SiO₂ (C2/c) / PW91 / mean electron mass: 0.55 electron masses [expt.: SiO2 (amorphous): electron mass = 0.5 m_e (film, tunnelling effective mass, thermally grown thin oxide, Fowler-Nordheim tunnelling)]
Pb4SSe2Te (C2/m), -1% uniaxial strain along [010] / PBEsol (remark: doubtful: the gap is so narrow that the bands may be inverted) / mean electron mass: 0.11 electron masses